Computed values

Formula; Symmetry; Case; Method; Result
cubic La4O; Pm-3m, No. 221; -1.6% biaxial strain in the (110) plane; r2SCAN; mean atomic volume 27 Å³/atom
SnSi6C; P-42m; -; r2SCAN; E_f 0.3 eV/atom